Simulation summary

At the r²SCAN+U level, NiMnF4 [P21/c] shows a formation energy from the elements of -2.61 eV/atom.
At the HSE level, Sc2TiO5 [Cmc21] shows a formation energy from the elements of -3.55 eV/atom.
According to GGA-PBEsol, Ca2Bi2Mg2O9 [P-3c1] has a formation energy from the elements of -2.01 eV/atom.
According to r²SCAN+U, Sr3MnFeO6 [Cmcm] has a formation energy from the elements of -2.61 eV/atom.
At the r²SCAN0 level, CaTeF6 [R3m] shows a formation energy from the elements of -2.92 eV/atom.
According to r²SCAN, ZrSn3O8 [Cmmm] has a formation energy from the elements of -2.30 eV/atom.
According to r²SCAN, ScHfRu2 [Fm-3m] has a formation energy from the elements of -0.76 eV/atom.
According to r²SCAN+rVV10, La2BiS [R-3m] has a formation energy from the elements of -1.82 eV/atom.
At the r²SCAN level, Ca7Al4Ge6 [Cmmm] shows a formation energy from the elements of -0.59 eV/atom.
According to GGA-PBEsol, HgIn2GeP4 [P-42m] has a formation energy from the elements of -0.07 eV/atom.
According to r²SCAN, Pd3Sb [Pm-3m] has a formation energy from the elements of -0.35 eV/atom.
According to r²SCAN+rVV10, Rb2Ca3Si4Te4O24 [R-3] has a formation energy from the elements of -2.25 eV/atom.